Calculated properties

gallium nitride GaN, Mn-Ge pair (Mn_Ga–Ge_Ga), charge 0, spin 5/2, about C1 symmetry, nucleus: Ge with 4 N at 1.83 to 1.89 Å, part of the defect, 3.21 Å from the atom with the most spin | HSE (remark: the isotropic part lacks core polarization) | isotropic hyperfine coupling A_iso of the ⁷³Ge nucleus -1.76 MHz | uniaxial part (A∥ − A_iso)/2 of the Ge-73 hyperfine tensor -0.08 MHz